First-principles data

1. RbSb₂F₇ (P2₁/c, monoclinic): r2SCAN+rVV10 C44 17.5 GPa, C55 6.0 GPa, C66 14.9 GPa, C15 5.2 GPa, C25 4.0 GPa, C35 -1.5 GPa
2. lanthanum rhodium arsenide (La₂RhAs₂) (P6₃/mmc, hexagonal): r2SCAN+rVV10 ρλ along the worst axis 145 ×10⁻¹⁶ Ω m²
3. SrIr₅Zn₇ intermetallic (Imm2, orthorhombic): r2SCAN ratio of absorption cross-section to particle volume for a small sphere suspended in water at wavelengths of 400 to 700 nm 18 μm²/μm³, ratio of absorption cross-section to particle volume for a small sphere suspended in water at wavelengths of 700 to 1350 nm 5.1 μm²/μm³
4. magnesium rhodium gallium silicide (Mg₂Rh₄GaSi) (P4/mmm, tetragonal): r2SCAN Mg–Rh nearest-neighbor distance 2.57 Å, Rh–Si nearest-neighbor distance 2.57 Å, Rh–Ga nearest-neighbor distance 2.63 Å
5. Co7P4 (P-6m2): r2SCAN DOS at E_F 0.37 per eV per atom
6. lanthanum gold oxide (LaAuO) (R3̄m, rhombohedral): r2SCAN C11 130 GPa, C12 71.6 GPa, C13 69.8 GPa, C33 99.6 GPa, C44 49.8 GPa, C14 14.4 GPa
7. Cs2Zn(N3)4 (Pca21): r2SCAN E_hull 166 meV/atom, crystal binding energy relative to isolated atoms 3.97 eV atom⁻¹, mass per unit volume 3.01 g/cm^3
8. LiPd (P-6m2): r2SCAN average net Bader charge per Li atom 0.85 e, average net Bader charge per Pd atom -0.85 e
9. TlPbBr2Cl (Cmcm): r2SCAN+rVV10 6s orbital population per Tl atom (occupied states) 2.0, occupied Tl 6s band centre relative to the VBM -3.31 eV, 6p orbital population per Tl atom (occupied states) 0.8, 6s orbital population per Pb atom (occupied states) 2.0, occupied Pb 6s band centre relative to the VBM -6.31 eV, 6p orbital population per Pb atom (occupied states) 1.3
10. Ti2MoAl (Fm-3m): r2SCAN Ti–Al nearest-neighbor distance 2.74 Å, Ti–Mo nearest-neighbor distance 2.74 Å
11. vanadium molybdenum phosphide (VMo₃P₂) (Immm, orthorhombic): r2SCAN C44 88.8 GPa, C55 139 GPa, C66 140 GPa
12. barium nickel tantalum oxide (Ba₂NiTaO₆) (Fm3̄m, cubic): r2SCAN+U 5p orbital population per Ba atom (occupied states) 5.9, mean energy of the filled barium 5p states measured from the Fermi level -10.11 eV, 3d orbital population per Ni atom (occupied states) 8.1, mean energy of the filled nickel 3d states measured from the Fermi level -3.18 eV, 5d orbital population per Ta atom (occupied states) 2.5, mean energy of the filled tantalum 5d states measured from the Fermi level -3.43 eV